First-principles data

## V_O–2H complex near the interface of a-Al₂O₃ on a-InGa₃Zn₂O₈, 1.1 Å into the a-InGa₃Zn₂O₈ from interface 1
TASK results
remark: one site in one model; the glass itself may hold the carrier; includes a wider rearrangement of the stack; the same calculation in HSE06 missed its lab check
(+2/0) charge transition level above the a-InGa₃Zn₂O₈ VBM: 2.47 eV